{"formula": "amino-functionalized (001) facet of monoclinic-phase HfO2, carrying 3.8 NH2 bridges and 3.8 OH bridges per nm²", "case": "F atom (bonded to Hf of the surface; accepting an H bond from N; one of 2 alike) of reacted ClF3 (split into ClF (with no bond to the surface) and 2 × F (on Hf)), areal coverage of 0.95 per square nanometer", "xc": "HSE06 ΔSCF on r2SCAN+rVV10 geometries", "remark": "not checked against measurements; the surface is metastable, as it has a lower form; other products may be lower", "F 1s core-level shift vs. the mean of the 3 F atoms bonded to Cl in gas-phase ClF3 [eV]": -5.17}
{"formula": "α-quartz SiO2(10-10) bearing 7.6 vicinal Si-OH per nm²", "case": "F atom (in F5W; bonded to W; accepting an H bond from O; one of 5 alike) of the adsorbed product of the step O-H* + WF6 → O-WF5* + HF, areal coverage of 0.76 per square nanometer", "xc": "HSE06 ΔSCF on r2SCAN+rVV10 geometries", "remark": "not checked against measurements; the product may have lower forms", "F 1s XPS chemical shift referenced to the F atom bonded to W in the free WF6 molecule [eV]": -1.28}